Computed values

Formula; Space group; Case; Method; Remark; Result
Co26Pb; Fm-3m, No. 225; -; TM; -; "DOS within ~0.4 eV of E_F 1.017 states/eV per atom; spin polarization near E_F -67.91 %; max. atomic spin moment m_s 1.787 μ_B"
Cr2Ir; Fd-3m; -; GGA-PBEsol; -; DOS within ~0.4 eV of E_F 0.812 states/eV per atom
VTa3NbC5; R3m, No. 160; neutral antisite vanadium on the Nb sublattice, 40-atom simulation cell; HSE06; -; DOS within ~0.4 eV of E_F 0.307 states/eV per atom
CaYPd5Si2; P4/mmm, No. 123; neutral Pd self-interstitial (Pd_{i}), 36-atom simulation cell; HISS; -; DOS within ~0.4 eV of E_F 0.313 states/eV per atom
CdSiAs2; P-4m2; -; optB86b-vdW; -; DOS within ~0.4 eV of E_F 0.174 states/eV per atom
Sc3CAs; Cmcm, No. 63; neutral vacancy on the C sublattice (VC), 30-atom simulation cell; r²SCAN; -; DOS within ~0.4 eV of E_F 0.704 states/eV per atom
Hf4SSeTe6; Pm, No. 6; In incorporated on the Hf sublattice (InHf) (site 2 of 4), 25% In substitution; rVV10; -; DOS within ~0.4 eV of E_F 0.315 states/eV per atom
SrRu2SiP; I4mm, No. 107; -; GGA-PBEsol; -; DOS within ~0.4 eV of E_F 0.442 states/eV per atom
Sn4AsTe7; P-3m1; -; HSE06; -; DOS within ~0.4 eV of E_F 0.381 states/eV per atom
Ti5Ge3N; P63/mcm, No. 193; neutral vacancy on the N sublattice (VN), 36-atom simulation cell; HSE06; -; DOS within ~0.4 eV of E_F 0.432 states/eV per atom
Fe3Ir; P4/mmm, No. 123; -; r²SCAN; -; "DOS within ~0.4 eV of E_F 0.443 states/eV per atom; spin polarization near E_F -22.82 %; max. atomic spin moment m_s 2.974 μ_B"
Ba2Ti6O13; C2/m, No. 12; Rb incorporated on the Ba sublattice (RbBa), substitution level 1/4; HSE06; -; DOS within ~0.4 eV of E_F 0.116 states/eV per atom
MgYAu2; P63/mmc; In substituting for Mg, 1 in 8; HSEsol; -; DOS within ~0.4 eV of E_F 0.427 states/eV per atom
GaBPSb; Cm, No. 8; Si incorporated on the P sublattice (SiP) (next to 1 B), substitution level 1/6; r2SCAN+SOC; -; DOS within ~0.4 eV of E_F 0.109 states/eV per atom
Co3In2O8; C2/m, No. 12; neutral vacancy on the Co sublattice (VCo) (site 2 of 2), 26-atom simulation cell; r2SCAN+rVV10; -; "DOS within ~0.4 eV of E_F 0.261 states/eV per atom; spin polarization near E_F -89.45 %; total spin moment per cell 5 μ_B; max. atomic spin moment m_s 0.931 μ_B"
Y3AlO; Pm-3m, No. 221; -; r²SCAN; -; DOS within ~0.4 eV of E_F 0.564 states/eV per atom
NbVRh2In; I4mm; -; LAK; doubtful: the average over energy may be far from the value at the Fermi level itself, and can even change the other way; DOS within ~0.4 eV of E_F 0.704 states/eV per atom
YPd2Al; P63/mmc, No. 194; neutral antisite Al on the Y sublattice (AlY), 32-atom simulation cell; HSE06; -; DOS within ~0.4 eV of E_F 0.436 states/eV per atom
NbRu2Al; Fm-3m, No. 225; Ag incorporated on the Al sublattice (AgAl), 25% Ag substitution; GGA-PBEsol; -; DOS within ~0.4 eV of E_F 0.548 states/eV per atom
K2ScRuO6; Fm-3m, No. 225; -; optB86b-vdW; -; DOS within ~0.4 eV of E_F 0.401 states/eV per atom
LaNi2In; Pmma, No. 51; Hg incorporated on the In sublattice (HgIn), substitution level 1/8; HISS; -; DOS within ~0.4 eV of E_F 0.377 states/eV per atom
6H-BaRuO3; P63/mmc, No. 194; Sr incorporated on the Ba sublattice (SrBa) (site 1 of 2), substitution level 1/6; r²SCAN; -; DOS within ~0.4 eV of E_F 0.634 states/eV per atom
Ni3Cu4; I4/mmm, No. 139; neutral vacancy on the Ni sublattice (VNi) (next to 8 Cu and 4 Ni), 35-atom simulation cell; r²SCAN; -; "DOS within ~0.4 eV of E_F 0.704 states/eV per atom; spin polarization near E_F -44.61 %; total spin moment per cell 6.9 μ_B; max. atomic spin moment m_s 0.675 μ_B"
Mg2Pd8Zn; P4/mmm; -; optPBE-vdW; -; DOS within ~0.4 eV of E_F 0.732 states/eV per atom
ZrVSe4; P21, No. 4; -; r²SCAN; -; "DOS within ~0.4 eV of E_F 0.283 states/eV per atom; spin polarization near E_F 63.31 %; max. atomic spin moment m_s 1.497 μ_B"
Co3Si; P63/mmc, No. 194; Ru incorporated on the Co sublattice (RuCo), substitution level 1/18; GGA-PBEsol; -; DOS within ~0.4 eV of E_F 1.346 states/eV per atom
PtAgF6; P-31c; -; HSE06; -; DOS within ~0.4 eV of E_F 0.587 states/eV per atom
Mo3ReS6Se2; Pmm2, No. 25; neutral vacancy on the S sublattice (VS) (next to 2 Mo and 1 Re), 24-atom simulation cell; GFN1-xTB (tight binding); doubtful: it relaxed to a cell whose proportions differ from the given one's by over 8%; DOS within ~0.4 eV of E_F 0.237 states/eV per atom
ZrTaSn2Se8; P2/m; -; HSE12; -; DOS within ~0.4 eV of E_F 0.156 states/eV per atom
TiCu4Al; Cmmm, No. 65; -; r²SCAN; -; DOS within ~0.4 eV of E_F 0.296 states/eV per atom
Ta3B2; P4/mbm; Se substituting for B, 1 in 12; rev-vdW-DF2; -; DOS within ~0.4 eV of E_F 0.257 states/eV per atom
ordered Ge2.5Si2.5C; P1, No. 1; neutral vacancy on the C sublattice (VC) (next to 1 Ge and 3 Si), 24-atom simulation cell; r2SCAN+SOC; -; DOS within ~0.4 eV of E_F 0.174 states/eV per atom